At the transition-state theory on r2SCAN+rVV10 level, one Xe atom in amorphous phase of GeS2 (at the bottleneck in one periodic cell, closest contact 3.30 Å between Xe of the gas and S of the glass, opening centred 2.59 Å from the nearest atom of the undisturbed structure) (remark: not checked against measurements; a learned potential made the glass; the top is approximate, as no saddle converged; uncertain by an order of magnitude or more; a real film may be far more permeable) shows a log10 permeability coefficient (mol m⁻¹ s⁻¹ Pa⁻¹) for that cell at 25 °C, dilute gas of -28.4, a log10 permeability coefficient (mol m⁻¹ s⁻¹ Pa⁻¹) for that cell at 200 °C, dilute gas of -23.2 and a log10 permeability coefficient (mol m⁻¹ s⁻¹ Pa⁻¹) for that cell at 400 °C, dilute gas of -20.5.